Calculated properties

| Crystal | Case | Theory | Remark | Result |
|---|---|---|---|---|
| Zn/Hf co-substituted wurtzite AlN with cation-site fractions of 16.7% Zn and 16.7% Hf | (0001) film with ε_xx = ε_yy = 0% in the film plane, one Al₃₂Zn₈Hf₈N₄₈ SQS supercell, all dipoles reversed together via the layered hexagonal structure | DFT-LDA | not checked against measurements | switching barrier 290.0 meV per formula unit; energy of the reversed state relative to the start, with the dopants left in place -8.4 meV per formula unit; spontaneous polarization (half the charge switched along c) 121.2 μC/cm² |
| wurtzite AlN co-doped with 25% Mg and 25% Zr on the cation sublattice, with the dopants restricted to every other basal plane | unstressed, Al₂₄Mg₁₂Zr₁₂N₄₈ simulation cell, collective (uniform) polarization switching through a layered hexagonal intermediate structure | GGA-PBEsol | not checked against measurements | switching barrier 42.6 meV per formula unit; energy of the reversed state relative to the start, with the dopants left in place 0.0 meV per formula unit; spontaneous polarization (half the charge switched along c) 109.6 μC/cm² |
| Zn/Ti co-substituted wurtzite GaN with cation-site fractions of 8.33% Zn and 8.33% Ti | (0001) film under 0% biaxial strain, one quasirandom Ga₄₀Zn₄Ti₄N₄₈ supercell, lowest of the unconstrained polarization-reversal paths found, 48 f.u. reversed | GGA-PBEsol | not checked against measurements | switching barrier 98.6 meV per formula unit |
| ZrO₂ (polar orthorhombic, No. 29) doped with Al and W on 6.25% and 3.12% of the cation sites respectively | zero pressure, single Zr₂₉Al₂WO₆₄ SQS realization, uniform (no nucleation or domain walls) switching via Pbcm with through-plane O displacement past the cations | r2SCAN+rVV10 | not checked against measurements | switching barrier 136.1 meV per formula unit; energy of the reversed state relative to the start, with the dopants left in place 7.2 meV per formula unit; spontaneous polarization (half the charge switched along c) 80.2 μC/cm² |
| ZrO₂ (polar orthorhombic, No. 29) doped with Zn and W on 3.12% and 3.12% of the cation sites respectively | 0 GPa, one Zr₃₀ZnWO₆₄ quasirandom supercell, spatially uniform +P to −P switching, tetragonal pathway | HSE06 on r2SCAN+rVV10 geometries | not checked against measurements | switching barrier 32.2 meV per formula unit |
| polar orthorhombic (Pca21) Hf0.75Zr0.25O2 with Ca on 3.12% of the cation sites and compensating vacancies on 1.56% of the O sites | stress-free, one quasi-random Hf23Zr8CaO63 cell, uniform polarization reversal with oxygen crossing the cation planes, through Pbcm | GGA-PBEsol | not checked against measurements | switching barrier 158.3 meV per formula unit; energy of the reversed state relative to the start, with the dopants left in place -1.2 meV per formula unit; spontaneous polarization (half the charge switched along c) 65.9 μC/cm² |
| Al,H-codoped polar orthorhombic ZrO₂ (Pca2₁) with Al on 3.12% of cation sites and H on 1.56% of anion sites | stress-free cell, one SQS of composition Zr₃₁AlO₆₃H, uniform +P to -P reversal, polar ↔ spacer layers | r²SCAN | not checked against measurements | switching barrier 38.6 meV per formula unit; energy of the reversed state relative to the start, with the dopants left in place 15.8 meV per formula unit; spontaneous polarization (half the charge switched along c) 48.1 μC/cm² |
| Zn/Hf co-substituted wurtzite Al₀.₇₅Sc₀.₂₅N with cation-site fractions of 2.08% Zn and 2.08% Hf | 0 GPa, one Al₃₄Sc₁₂HfZnN₄₈ quasirandom supercell, spatially uniform +P to −P switching through P6_3/mmc | DFT-LDA | not checked against measurements | switching barrier 75.1 meV per formula unit; energy of the reversed state relative to the start, with the dopants left in place 5.9 meV per formula unit; spontaneous polarization (half the charge switched along c) 115.2 μC/cm² |